Calculated properties

Calculations on wurtzite GaN with Sc on 41.7% of the cation sites, with the dopants filling whole columns along c (stress-free, Ga28Sc20N48 cell) with HSE06 (remark: this method missed its lab check) yield a theoretical bandgap energy (counting any defect levels) of 3.93 eV.

With CCSD(T) with measured sublimation enthalpies, we obtain for the reaction Rh(EtCp)(cod)(g) + 15/2 N2H4(g) → Rh(s) + 15 HCN(g) + 18 H2(g) (cod: 1,5-cyclooctadiene) a 298 K reaction enthalpy of 11.38 eV.

With ωB97M-V//ωB97X-D3(BJ), we obtain for the gas-phase dissociative ionization e⁻ + InMe2(NC4H8) → InMe(NC4H8)⁺ + CH3 + 2 e⁻ (ligand: pyrrolidino) (remark: not checked against measurements) a thermodynamic threshold energy at 0 K of 8.79 eV.

Calculations on W at the In position complexed with the In vacancy (W(In)–V(In)) in bixbyite In₂O₃ (space group Ia3̄) (charge 0, on the In site with 6 O at 2.18 Å and the In site with 6 O at 2.13 to 2.23 Å, atom: W with 6 O at 1.81 to 2.15 Å, part of the defect) with PBEsol ΔSCF on r2SCAN geometries (remark: such values missed their lab check, which had only other elements; less sure, as charge may have moved towards the hole) yield a W 4f core-level shift with respect to W_In in the +3 charge state of -1.03 eV.

With rev-vdW-DF2 on r2SCAN+rVV10 geometries, we obtain for the reaction P-O + NH3 → P-NH2 + H-O of one molecule with one P-O bond in PSG with a cation fraction P/(P + Si) of 1/9 (model Si₃₂P₄O₇₄) (for one 1.58 Å P–O bond chosen for its low-energy transition state, attacked P coordinated by 4 O, leaving O by 2 P, P–O–P angle 132°) (remark: barely checked against measurements; the glass is a bond-switching model; probably about 0.2 eV too low, to judge by coupled cluster on molecules) a ΔE‡ (relative to the separated gas molecule and glass) of 1.15 eV.

Calculations on aqueous [Ru(NH3)3(H2O)3]²⁺ (octahedral, singlet) with ωB97M-V/SMD//B3LYP-D4 with no outer waters yield a Wiberg bond order between ruthenium and the ammonia nitrogen of 0.43 and a Ru–O(water) Wiberg bond order of 0.23.

Calculations on the reaction Al(C2H5)(CH3)* → Al(CH3)* + C2H5* on Al-terminated Al3Ti(110) with RPBE//rev-vdW-DF2 (remark: this method puts whole depositions too far uphill) yield an energy change of the surface reaction, each species adsorbed on its own of -0.07 eV.

With B2GP-PLYP-D3(BJ)//ωB97X-D3(BJ), we obtain for the gas-phase dissociation Zr(NH2)(NMe2)2 → Zr(NMe2)2 + NH2 (remark: not checked against measurements; a ground state's spin is unsure) a bond dissociation energy D_0 of 4.50 eV.

Calculations on the recoil ejection of Si from the surface of Si(100)-(2×1) with H-saturated dimers (1 H on each dimer Si) (kick along the outward normal to the Si atom, which has 4 Si-Si bonds to the surface and lies 2.61 Å below the highest atom, 1.18 nm² cell at 0 K, one trajectory after a recoil of 12.36 eV) with r2SCAN molecular dynamics yield a potential energy change at 55.06 fs of 7.95 eV, a potential energy change at 67.73 fs of 9.11 eV, a potential energy change at 83.13 fs of 9.96 eV, a potential energy change at 105.13 fs of 10.51 eV and a potential energy change at 140.33 fs of 11.13 eV.

Calculations on gaseous AsH (name: arsenic monohydride) with B2GP-PLYP-D3(BJ)//ωB97X-D3(BJ) yield an adiabatic ionisation potential (AIP) of 9.49 eV.

Calculations on an isolated neutral Ar–Ba atom pair (lowest state identified, atoms colliding head-on, vs. initial relative kinetic energy) with scalar-relativistic r2SCAN (remark: not checked against measurements) yield a distance of closest approach r_0 at E = 1 eV of 2.549 angstrom, a distance of closest approach r_0 at E = 3 eV of 2.232 angstrom, a distance of closest approach r_0 at E = 10 eV of 1.874 angstrom, a distance of closest approach r_0 at E = 30 eV of 1.537 angstrom, a distance of closest approach r_0 at E = 100 eV of 1.176 angstrom and a distance of closest approach r_0 at E = 300 eV of 0.871 angstrom.

With r2SCAN+rVV10, we obtain for the reaction Si-O + H2O → Si-OH + H-O of one molecule with one Si-O bond in SiOₓ glass (x = 1.75, simulated as Si₄₀O₇₀) (activated complex for one scissile bond (1.63 Å, chosen for a low TS), attacked Si center bound to 4 O, leaving-group O to 2 Si at 137° to the scissile bond) (remark: the glass is a bond-switching model) a net Bader charge of the silicon atom under attack of 3.27 e, a net atomic charge of the leaving O from Bader analysis of -1.54 e, an AIM charge on the oxygen atom from the reactant molecule of -1.39 e and an AIM charge on the hydrogen atom being transferred of 0.66 e.